Computed values

compound, case, theory, remark, "O 1s core ionization energy (relative to the vacuum level of the surface with no adsorbate, calibrated using one experimental peak) [eV]", O 1s chemical shift referenced to the substrate's own O 1s line [eV], initial-state O 1s chemical shift referenced to the substrate signal [eV], relaxation contribution to the O 1s chemical shift with respect to the substrate peak [eV]
pristine (001) facet of m-HfO2, "surface O atom (bonded to Hf, and to Si of the adsorbate; 0.4 Å above the adsorbate-free surface's top heavy atom) beside reacted SiH(NMe2)3 (split into C4H13N2Si (on Hf and O) and C2H6N (on Hf)), surface concentration Γ = 0.95 nm⁻²", r2SCAN ΔSCF on r2SCAN+rVV10 geometries, "its lab check passed, but had no case like this; the surface is metastable, as it has a lower form; other products may be lower", 536.27, 0.22, -0.39, 0.61